DFT results

According to LDA, the (100) surface of Al2SeS in Pmn21 (9.4 Å film) (remark: doubtful: it includes the strain energy of another functional's geometry) has an E_surf of 0.73 J/m^2.

At the PBE level, the (001) surface of karrooite (MgTi2O5) in Cmcm (15.2 Å film) shows a mean NN distance of 1.871 Å, a separation of the film's two opposite outermost atomic planes of 14.15 Å and a shortest interatomic distance of 1.688 Å.